Simulation summary

HSE06 predicts that PbSi7 (space group R3) has a near-Fermi-level density of states (DOS, window half-width ≈ 0.2 eV) of 0.076 states/eV per atom.
PET-MAD-S 1.6 (machine-learned potential) gives Rb2LuSbTe4 (space group P2/m) a lowest Γ-point phonon frequency excluding acoustic modes (imaginary reported as negative) of 42.64 cm-1.
r²SCAN gives SrCa2Zn (space group P4mm) a ΔE_f of -0.1 eV/atom.
evGW0@r2SCAN gives In3AlP2As2 (space group Cmm2) a calculated min. direct gap of 1.411 eV.
LDA gives Ti2Zn (space group P63/mmc) a calculated band gap E_g of 0.0 eV.
PBEsol gives Ca4AuCu (space group I422) (+1% equibiaxial strain in (001)) a near-Fermi-level density of states (DOS, window half-width ≈ 0.2 eV) of 0.735 states/eV per atom, an E_strained − E_unstrained of 1.245 meV/atom and an avg. in-plane stress (+ = tension) of 0.660 GPa.
MS-B86bl gives MgHf4InN2 (space group P-6m2) (in the unit cell of MgTi4InN2) a near-Fermi-level density of states (DOS, window half-width ≈ 0.2 eV) of 0.369 states/eV per atom.
rVV10 gives SnPtMo2S8 (space group P-6m2) a cell volume per atom of 20 A^3/atom.
r²SCAN predicts that Mg2Zn2STe3 (space group Pmm2) has a hole eff. mass (directional harmonic avg.) of 0.505 m₀, a highest zone-center phonon frequency of the computed cell of 338.7 cm-1 and a ΔH_mix relative to Mg4STe3 (Pmm2) and Zn4STe3 (Pmm2) of 18.43 meV/atom.
MACE-MPA-0 (machine-learned potential) gives SrScAu2Ga2 (space group P-3m1) a single-crystal elastic constant C44 of 25.33 GPa, a ν_VRH of 0.283, a longitudinal sound speed in the polycrystalline material of 3.507 km/s, a polycrystalline transverse sound velocity of 1.930 km/s and a Debye temperature derived from elastic moduli of 228.0 K.
r²SCAN gives Cs4SnPbSb4 (space group I222) a cell volume per atom of 49 A^3/atom.
r²SCAN predicts that Si3Ge4 (space group R-3m) (remark: without LO-TO splitting) has an ω_max(Γ) of 474 cm-1.
PBEsol gives K2SrI4 (space group C2/m) (remark: without LO-TO splitting) an ω_max(Γ) of 136 cm-1.
BEEF-vdW gives 3R-MoS2 a lowest Γ-point phonon frequency excluding acoustic modes (imaginary reported as negative) of 273.8 cm-1.
PET-OMAD-S (machine-learned potential) gives SrZnCuGe2 (space group I-4m2) a ΔE_f of -0.4 eV/atom.
HSE06 gives Ta4Cr3 (space group P6/mmm) (+1.2% uniaxial strain parallel to [0001]) a near-Fermi-level density of states (DOS, window half-width ≈ 0.2 eV) of 0.545 states/eV per atom, an E_strained − E_unstrained of 2.243 meV/atom and a uniaxial stress (tension positive) of 3.639 GPa.